formula; symmetry; system; theory; remark; result
wurtzite AlN; P63mc; Ti on Al's site next to interstitial H, net spin 0 μB at charge 0 and 1 μB at charge -1; DD-r2SCAN; such values missed their lab check; "photoluminescence linewidth at 0 K for recombination of a conduction-band electron with the defect in charge state 0 0.63 eV; emission bandwidth at 0 K for hole capture by a center of charge -1 0.62 eV"
monoclinic ZrO2; -; titanium incorporated on the zirconium sublattice (Ti_Zr), total spin moment of 1 μB in the -1 charge state and 2 μB in the -2 charge state; DD-r2SCAN; "the host also self-traps holes; such values missed their lab check"; emission bandwidth at 0 K for hole capture by a center of charge -2 0.58 eV
HfZrO4; Pc; interstitial N, net spin 1 μB at charge -2 and 0 μB at charge -3; r2SCAN meta-GGA; "one charge is never the lowest (negative U); the same atoms are lower as another defect; such values missed their lab check"; photoluminescence linewidth at 0 K for recombination of a conduction-band electron with the defect in charge state -2 0.57 eV
ferroelectric orthorhombic HfO2; -; tungsten incorporated on the hafnium sublattice (W_Hf), total spin moment of 0 μB in the -4 charge state and 1 μB in the -5 charge state; DD-r2SCAN; "one charge is never the lowest (negative U); an unsure charge correction; such values missed their lab check"; emission bandwidth at 0 K for hole capture by a center of charge -5 0.50 eV
hexagonal La2O3; P-3m1; antimony incorporated on the lanthanum sublattice (Sb_La), N↑ − N↓ equivalent to 1 μB at q = -1 and 0 μB at q = -2, higher-lying local minimum at q = -1; HISS; "one charge is never the lowest (negative U); the host also self-traps holes; such values missed their lab check"; emission bandwidth at 0 K for hole capture by a center of charge -2 0.43 eV
corundum (Al2O3); -; lead incorporated on the aluminum sublattice (Pb_Al), total spin moment of 0 μB in the +1 charge state and 1 μB in the 0 charge state; DD-r2SCAN; such values missed their lab check; "photoluminescence linewidth at 0 K for recombination of a conduction-band electron with the defect in charge state +1 0.72 eV; emission bandwidth at 0 K for hole capture by a center of charge 0 0.66 eV"
diamond cubic Si; Fd-3m; defect pair of an antimony substitutional and a tellurium substitutional (Sb_Si–Te_Si), total spin moment of 0 μB in the +1 charge state and 1 μB in the 0 charge state; r2SCAN meta-GGA; "it has rearranged away from the named sites; depends on the cell's size; such values missed their lab check"; emission bandwidth at 0 K for hole capture by a center of charge 0 0.06 eV
B4 ZnO; -; defect pair of gallium incorporated on the zinc sublattice and a zinc-site vacancy (Ga_Zn–V_Zn), total spin moment of 2 μB in the +1 charge state and 1 μB in the 0 charge state; DD-r2SCAN; such values missed their lab check; photoluminescence linewidth at 0 K for recombination of a conduction-band electron with the defect in charge state +1 0.45 eV
4H-SiC; -; defect pair of a carbon-site vacancy and hydrogen in an interstitial position (V_C–H_i), at a cubic (k) C lattice site, total spin moment 0 μB in the +1 charge state and 1 μB in the 0 charge state; DD-r2SCAN; such values missed their lab check; "photoluminescence linewidth at 0 K for recombination of a conduction-band electron with the defect in charge state +1 0.39 eV; emission bandwidth at 0 K for hole capture by a center of charge 0 0.40 eV"
wurtzite GaN; -; defect pair of phosphorus incorporated on the nitrogen sublattice and a gallium self-interstitial (P_N–Ga_i), N↑ − N↓ equivalent to 0 μB at q = +3 and 1 μB at q = +2, higher-lying local minimum at q = +2; HSE06 hybrid DFT; "one charge is never the lowest (negative U); such values missed their lab check"; emission bandwidth at 0 K for hole capture by a center of charge +2 0.43 eV
rutile (TiO2); -; platinum incorporated on the titanium sublattice (Pt_Ti), total spin moment of 0 μB in the 0 charge state and 1 μB in the -1 charge state; r2SCAN meta-GGA; "depends on the cell's size; the host also self-traps holes; such values missed their lab check"; emission bandwidth at 0 K for hole capture by a center of charge -1 0.43 eV
c-In2O3; -; defect pair of titanium incorporated on the indium sublattice and an indium-site vacancy (Ti_In–V_In), at In sites with 6 O neighbors (average 2.18 Å) and 6 O neighbors (average 2.19 Å), spin moment 1 μB in the -1 charge state and 0 μB in the -2 charge state, with the -1 charge state in a metastable structure; HISS; "one charge is never the lowest (negative U); the host also self-traps holes; such values missed their lab check"; emission bandwidth at 0 K for hole capture by a center of charge -2 0.49 eV
cubic BN; -; nickel incorporated on the boron sublattice (Ni_B), total spin moment of 2 μB in the -1 charge state and 1 μB in the -2 charge state; HSE06 hybrid DFT; such values missed their lab check; emission bandwidth at 0 K for hole capture by a center of charge -2 0.52 eV
β-Ga2O3; C2/m; defect pair of fluorine incorporated on the oxygen sublattice and a gallium-site vacancy (F_O–V_Ga), Ga site with 4 O neighbours at a mean 1.84 Å and O site with 3 Ga neighbours at a mean 1.91 Å, magnetic moment 2 μ_B at q = 0 and 1 μ_B at q = -1; HISS; such values missed their lab check; photoluminescence linewidth at 0 K for recombination of a conduction-band electron with the defect in charge state 0 0.65 eV
Si2N2O; Cmc21; phosphorus incorporated on the silicon sublattice (P_Si), N↑ − N↓ equivalent to 1 μB at q = -2 and 0 μB at q = -3, higher-lying local minimum at q = -2; r2SCAN meta-GGA; "it has rearranged away from the named sites; one charge is never the lowest (negative U); such values missed their lab check"; emission bandwidth at 0 K for hole capture by a center of charge -3 0.57 eV
antiferrodistortive SrTiO3; -; molybdenum incorporated on the titanium sublattice (Mo_Ti), total spin moment of 0 μB in the +2 charge state and 1 μB in the +1 charge state; DD-r2SCAN; "depends on the cell's size; may include a distortion of the host itself; such values missed their lab check"; emission bandwidth at 0 K for hole capture by a center of charge +1 0.54 eV
rutile SnO2; -; cobalt incorporated on the tin sublattice (Co_Sn), total spin moment of 2 μB in the +1 charge state and 1 μB in the 0 charge state; DD-r2SCAN; "the spin is unsure; such values missed their lab check"; photoluminescence linewidth at 0 K for recombination of a conduction-band electron with the defect in charge state +1 0.43 eV
zincblende InP; F-43m; rhodium incorporated on the indium sublattice (Rh_In), total spin moment of 0 μB in the +2 charge state and 1 μB in the +1 charge state; r2SCAN meta-GGA; such values missed their lab check; photoluminescence linewidth at 0 K for recombination of a conduction-band electron with the defect in charge state +2 0.13 eV
C; Fd-3m; Se on C's site, net spin 0 μB at charge +2 and 1 μB at charge +1; r2SCAN meta-GGA; such values missed their lab check; emission bandwidth at 0 K for hole capture by a center of charge +1 0.40 eV
CuAu-type In0.5Ga0.5As; -; iron incorporated on the gallium sublattice (Fe_Ga), total spin moment of 5 μB in the 0 charge state and 4 μB in the -1 charge state; DD-r2SCAN; such values missed their lab check; emission bandwidth at 0 K for hole capture by a center of charge -1 0.10 eV
α-quartz GeO2; P3121; magnesium incorporated on the germanium sublattice (Mg_Ge), total spin moment of 1 μB in the -1 charge state and 0 μB in the -2 charge state; r2SCAN meta-GGA; such values missed their lab check; "photoluminescence linewidth at 0 K for recombination of a conduction-band electron with the defect in charge state -1 0.50 eV; emission bandwidth at 0 K for hole capture by a center of charge -2 0.41 eV"
beta-Si3N4; -; defect pair of aluminum incorporated on the silicon sublattice and oxygen incorporated on the nitrogen sublattice (Al_Si–O_N), at the N site with 3 Si neighbors (average distance 1.73 Å), spin moment 1 μB in the -1 charge state and 0 μB in the -2 charge state; DD-r2SCAN; "one charge is never the lowest (negative U); the pair isn't bound at some charges; such values missed their lab check"; emission bandwidth at 0 K for hole capture by a center of charge -2 0.65 eV
diamond-cubic Ge; Fd-3m; P on Ge's site next to P on Ge's site, net spin 1 μB at charge +1 and 0 μB at charge 0; DD-r2SCAN; "the pair isn't bound at some charges; such values missed their lab check"; "photoluminescence linewidth at 0 K for recombination of a conduction-band electron with the defect in charge state +1 0.10 eV; emission bandwidth at 0 K for hole capture by a center of charge 0 0.11 eV"
zincblende Si0.5Ge0.5; F-43m; defect pair of gallium incorporated on the silicon sublattice and a germanium-site vacancy (Ga_Si–V_Ge), ordered compound, not a random alloy, M_tot(q = 0) = 1 μB, M_tot(q = -1) = 2 μB; HSE06 hybrid DFT; "the same atoms are lower as another defect; the spin is unsure; such values missed their lab check"; photoluminescence linewidth at 0 K for recombination of a conduction-band electron with the defect in charge state 0 0.11 eV